Calculations on a neutral H interstitial in KCdFCl2 (P21/m) (30-atom cell) with HISS yield a calculated largest E_g near the Fermi energy of 3.505 eV, a calculated E_LUMO − E_HOMO of 1.668 eV, a total spin moment m_s of the cell of 1 μB and a maximum local spin moment of 0.325 μB.